Computed values

When an O vacancy (charge +2; 6.8 Å into the amorphous In3GaZn2O8 from the interface; nearest its centre are O at 1.7 Å, Zn at 2.2 Å and Zn at 2.4 Å) in a stack of Al2O3 on In3GaZn2O8 (both amorphous) is calculated with PBEsol on HSE06 geometries (remark: atoms' shifts narrowly missed their lab check; one small model of the interface; includes a wider rearrangement of the stack; an unsure alignment), the change in initial-state Ga 2p binding energy caused by the defect at one atom 3.0 Å from its centre is 0.00 eV, the initial-state O 1s BE shift due to the defect for the atom with the lower of 2 distinct values 3.1 Å from its center is 0.03 eV, the defect-induced chemical shift of the oxygen 1s binding energy (initial state, one atom, higher-valued of 2 environments at 3.1 Å from the defect centre) is 0.28 eV, the change in initial-state O 1s binding energy caused by the defect at one atom 3.2 Å from its centre is 0.53 eV, the change in initial-state In 3d binding energy caused by the defect at one atom 3.2 Å from its centre is 0.39 eV and the change in initial-state O 1s binding energy caused by the defect at one atom 3.3 Å from its centre is 0.38 eV.
When an O vacancy (charge 0; 3.9 Å into the amorphous InGaZnO4 from the interface; nearest its centre are Ga at 1.4 Å, Zn at 1.8 Å and Ga at 2.1 Å) in a stack of amorphous Al2O3 on amorphous InGaZnO4 is calculated with PBEsol on HSE06 geometries (remark: atoms' shifts narrowly missed their lab check; one small model of the interface; includes a wider rearrangement of the stack), the change in initial-state Ga 2p binding energy caused by the defect at one atom 1.4 Å from its centre is -0.06 eV, the change in initial-state Zn 2p binding energy caused by the defect at one atom 1.8 Å from its centre is 0.08 eV, the change in initial-state Ga 2p binding energy caused by the defect at one atom 2.1 Å from its centre is 0.07 eV, the change in initial-state O 1s binding energy caused by the defect at one atom 2.4 Å from its centre is 0.24 eV, the change in initial-state O 1s binding energy caused by the defect at one atom 2.6 Å from its centre is -0.05 eV and the change in initial-state O 1s binding energy caused by the defect at one atom 2.7 Å from its centre is 0.32 eV.
We ran PBEsol on HSE06 geometries on an O vacancy with added H (charge +3; 4.2 Å into the amorphous InGa3Zn2O8 from the interface; nearest its centre are H at 0.0 Å, O at 1.0 Å and Ga at 2.4 Å) in a stack of amorphous HfO2 on amorphous InGa3Zn2O8 (remark: atoms' shifts narrowly missed their lab check; one small model of the interface; includes a wider rearrangement of the stack; atoms move off their sites; the passivant doesn't stay bonded at the defect) and found that its change in initial-state Ga 2p binding energy caused by the defect at one atom 2.5 Å from its centre is 0.36 eV, its change in initial-state O 1s binding energy caused by the defect at one atom 2.7 Å from its centre is 0.28 eV, its change in initial-state In 3d binding energy caused by the defect at one atom 2.8 Å from its centre is 0.46 eV, its change in initial-state O 1s binding energy caused by the defect at one atom 2.9 Å from its centre is 0.04 eV, its change in initial-state Ga 2p binding energy caused by the defect at one atom 3.1 Å from its centre is 0.46 eV and its initial-state O 1s BE shift due to the defect for the atom with the lower of 2 distinct values 3.1 Å from its center is 0.13 eV.
When an N vacancy (charge 0; spin moment 1 μB; 4.0 Å into the Al0.25Ga0.75N from the interface at the Ga face (0001) of Al0.25Ga0.75N; nearest its centre are Ga at 1.9 Å, Al at 1.9 Å and Ga at 2.0 Å) in a stack of Al2O3/Al0.25Ga0.75N(0001) stack is calculated with PBEsol on HSE06 geometries (remark: atoms' shifts narrowly missed their lab check; one small model of the interface; the glass has partly ordered), the change in initial-state Ga 2p binding energy caused by the defect at one atom 1.9 Å from its centre is 0.18 eV, the change in initial-state Al 2p binding energy caused by the defect at one atom 1.9 Å from its centre is 0.66 eV, the change in initial-state Ga 2p binding energy caused by the defect at one atom 2.0 Å from its centre is 0.05 eV, the change in initial-state Al 2p binding energy caused by the defect at one atom 2.0 Å from its centre is 0.54 eV, the change in initial-state N 1s binding energy caused by the defect at one atom 3.0 Å from its centre is 0.23 eV and the initial-state N 1s shift from the defect for the 3rd highest-valued of 3 atom sorts at 3.1 Å from the defect's centre, averaged over 2 atoms is 0.06 eV.
We ran PBEsol on HSE06 geometries on a Ga dangling bond (backed by three N) with added F (charge 0; 0.2 Å into the Al0.25Ga0.75N from the interface at the metal face (0001) of Al0.25Ga0.75N; nearest its centre are F at 1.0 Å, Ga at 1.0 Å and N at 2.0 Å) in a stack of SiO2/Al0.25Ga0.75N system (polar Al0.25Ga0.75N orientations) (remark: atoms' shifts narrowly missed their lab check; one small model of the interface) and found that its change in initial-state Ga 2p binding energy caused by the defect at one atom 1.0 Å from its centre is 0.76 eV, its change in initial-state N 1s binding energy caused by the defect at one atom 2.0 Å from its centre is 0.05 eV, its change in initial-state N 1s binding energy caused by the defect at one atom 2.1 Å from its centre is 0.00 eV, its change in initial-state Ga 2p binding energy caused by the defect at one atom 2.4 Å from its centre is -0.23 eV, its change in initial-state Al 2p binding energy caused by the defect at one atom 2.5 Å from its centre is 0.12 eV and its change in initial-state N 1s binding energy caused by the defect at one atom 2.8 Å from its centre is 0.46 eV.